Calculated properties

[TASK] C vacancy with added 4 H near the interface of nitrided SiO2 on the polar faces of 4H-SiC, 3.8 Å into the 4H-SiC from interface 1 (4H-SiC Si face (0001), SiO2 nitrided) (remark: one site in one model; shallow levels aren't counted): stable charge state at the VBM of 4H-SiC = 2 e, equilibrium charge state at E_F = E_C in 4H-SiC = 0.00 e